DFT results

Calculations on YMn₃Ga₉ (C2/m) (+3% strain applied along the [001] axis) with HSE yield a computed electronic band gap of 0.00 eV.
With HISS, we obtain for ScNi₆Zn (P6̄m2) a computed electronic band gap of 0.00 eV.